Simulation summary

Task: estimate the r2SCAN+rVV10 result for the reaction Si-H* + BuSH → Si-SBu* + H2 (BuSH = butanethiol) on 4H-SiC(0001), with one H on each top Si atom (0.98 nm² cell) (remark: on the hexagonally stacked one of this polytype's two terraces).
Answer: H-H distance at the transition state (a bond that the reaction forms) 1.11 Å, S-Si distance at the transition state (a bond that the reaction forms) 2.54 Å, Si-H distance at the transition state (a bond that the reaction breaks) 1.77 Å, S-H distance at the transition state (a bond that the reaction breaks) 1.51 Å, lower bound on the transition state's imaginary frequency 974 cm-1 and zero-point correction to the transition-state energy (relative to the separated reactants) -0.05 eV

Task: estimate the r2SCAN+rVV10 result for the reaction O-H* + SiH3Cl → O-SiH2Cl* + H2 on methylated amorphous SiO2 with 2.8 Si-CH3/nm² and 1.4 OH/nm² (model of SiOCH) (1.45 nm² surface unit cell) (remark: one patch of a glass that a learned potential made; the slab may have a lower form).
Answer: H-H distance at the transition state (a bond that the reaction forms) 1.24 Å, Si-O distance at the transition state (a bond that the reaction forms) 1.82 Å, O-H distance at the transition state (a bond that the reaction breaks) 1.09 Å, Si-H distance at the transition state (a bond that the reaction breaks) 1.68 Å and lower bound on the transition state's imaginary frequency 1011 cm-1

Task: estimate the r2SCAN+rVV10 result for the reaction H* + H* → H2(g) (recombinative desorption; both atoms leave one Si atom) with both atoms from the first of two neighbouring top atoms that aren't dimerised (SiH-H and SiH-H) on H-passivated Si(001)-(2×1) with −1.5% biaxial in-plane strain (surface cell area 2.29 nm²).
Answer: H-H distance at the transition state (a bond that the reaction forms) 0.76 Å, Si-H distance at the transition state (a bond that the reaction breaks, shorter of two) 2.31 Å, Si-H distance at the transition state (a bond that the reaction breaks, longer of two) 2.65 Å and lower bound on the transition state's imaginary frequency 165 cm-1

Q: What does r2SCAN+rVV10 give for the reaction Si-H* + SiH4 → Si-SiH3* + H2 on Si0.5Ge0.5(100)-(2×1), with one H on each dimer atom (1.22 nm² cell) (remark: one random arrangement of the alloy; other bonds change too)?
A: The H-H distance at the transition state (a bond that the reaction forms) is 0.80 Å, the Si-Si distance at the transition state (a bond that the reaction forms) is 3.80 Å, the Si-H distance at the transition state (a bond that the reaction breaks, shorter of two) is 2.06 Å, the Si-H distance at the transition state (a bond that the reaction breaks, longer of two) is 2.34 Å and the lower bound on the transition state's imaginary frequency is 330 cm-1.

Q: What does r2SCAN+rVV10 give for the reaction H* + H* → H2(g) (recombinative desorption) at neighbouring atoms of two dimers in one row (Si-H and Ge-H) on otherwise clean Si0.75Ge0.25(001)-(2×1) coherently strained to Si (−1.0% strain) (surface cell area 2.36 nm²) (remark: one random arrangement of the alloy)?
A: The H-H distance at the transition state (a bond that the reaction forms) is 0.97 Å, the Si-H distance at the transition state (a bond that the reaction breaks) is 1.81 Å, the Ge-H distance at the transition state (a bond that the reaction breaks) is 1.92 Å and the lower bound on the transition state's imaginary frequency is 537 cm-1.

Task: estimate the r2SCAN+rVV10 result for the reaction SiH2* → Si* + H2(g) (elimination from an adsorbed fragment; the group's H leaves with one of its own H atoms) bridging the two atoms of one dimer (Ge and Ge) on Ge(001)-(2×1) with no spectator adsorbates around the reaction site (surface cell area 2.56 nm²) (remark: the saddle covers only part of the step).
Answer: H-H distance at the transition state (a bond that the reaction forms) 0.93 Å, Si-H distance at the transition state (a bond that the reaction breaks, shorter of two) 1.67 Å, Si-H distance at the transition state (a bond that the reaction breaks, longer of two) 1.73 Å and lower bound on the transition state's imaginary frequency 222 cm-1

Task: estimate the r2SCAN+rVV10 result for the reaction H* + H* → H2(g) (recombinative desorption) at two neighbouring top atoms (Ga-H and Ga-H) on H-covered GaN(0001), strained by −3.0% in its plane (θ_H = 0.75 ML, cell area 0.99 nm²).
Answer: H-H distance at the transition state (a bond that the reaction forms) 0.78 Å, Ga-H distance at the transition state (a bond that the reaction breaks, shorter of two) 2.37 Å, Ga-H distance at the transition state (a bond that the reaction breaks, longer of two) 2.39 Å and lower bound on the transition state's imaginary frequency 437 cm-1